First-principles data

Q: What does LDA give for C7H6Bi2 [P21] (remark: doubtful: it includes the strain energy of another functional's geometry)?
A: The formation energy is 0.25 eV per atom.

Task: estimate the r2SCAN result for Al2IrNi3Ti6 [P3m1] (remark: doubtful: it includes the strain energy of another functional's geometry).
Answer: formation energy -0.38 eV per atom